Computed values

With HSE06, we obtain for rhombohedral Hf3S (R-3c) a lowest optical-branch frequency at the BZ center (negative for an imaginary mode) of 60.20 cm⁻¹.
Calculations on SiSTe (R-3m) (-1.5% biaxial strain in the (0001) plane) with HSE06+D3(BJ) (remark: without LO-TO splitting) yield a maximum zone-center phonon frequency (no LO-TO splitting) of 466 cm⁻¹.
Calculations on monoclinic B2AlInPAs3 (Cm) with M06-SX yield a volume per atom of 18 Å^3/atom.
Calculations on GaAlNSb (Cc) with HSE06 yield a computed minimum direct band gap of 1.560 eV.
With MACE-MPA-0 (machine-learned potential), we obtain for hexagonal Zr3C2S (P63/mmc) a modulus of rigidity (Hill average) of 133.2 GPa, a Young's modulus (Voigt–Reuss–Hill average) of 326.4 GPa, a C11 of 377.7 GPa, a C12 of 109.0 GPa, a C13 of 115.7 GPa and a C33 of 347.8 GPa.
With r2SCAN, we obtain for orthorhombic SrPbHf2O6 (Imm2) (ε = +2% along [001], all other strain components zero) a computed band gap of 4.0 eV.
Calculations on tetragonal Li2InGaSe4 (I-42m) with r2SCAN yield a computed minimum direct band gap of 1.760 eV.
Calculations on tetragonal CuZrGe (I4/mmm) with r2SCAN yield a bulk resistivity at room temperature of 13 μΩ-cm.
Calculations on BaBSe3 (P1) (on the lattice of BaBS3) with HSE06 yield a computed minimum direct band gap of 1.808 eV.
With optB88-vdW, we obtain for tetragonal SrAuCuSi2 (I-4m2) a density of electronic states g(E) within roughly 0.2 eV on either side of the Fermi level of 0.317 states/eV per atom.
With PBEsol, we obtain for rhombohedral Mg5S4Se (R3m) a lowest optical-branch frequency at the BZ center (negative for an imaginary mode) of 40.79 cm⁻¹, an average high-frequency dielectric constant of 4.279, a zero-frequency electronic refractive index (directional average) of 2.068 and an extraordinary minus ordinary refractive index of -0.004.
With HSE06+D3, we obtain for monoclinic NbSe2I2 (C2/m) a computed minimum direct band gap of 1.921 eV.
Calculations on tetragonal Ba2IrO4 (I4/mmm) with rMS-RPBEl yield a volume per atom of 16 Å^3/atom.
Calculations on tetragonal MgIr2Ga (P4/mmm) ((100) biaxial strain, ε = -1.5%) with r2SCAN yield a volume per atom of 14 Å^3/atom.
With PBEsol, we obtain for trigonal GaGeO3 (P-31m) (-1.2% [11-20] uniaxial strain) a lowest optical-branch frequency at the BZ center (negative for an imaginary mode) of 137.0 cm⁻¹, an average high-frequency dielectric constant of 4.088 and a zero-frequency electronic refractive index (directional average) of 2.022.
With PBEsol, we obtain for trigonal CsRbZn2P2 (P-3m1) a ΔH_f of -0.4 eV atom⁻¹.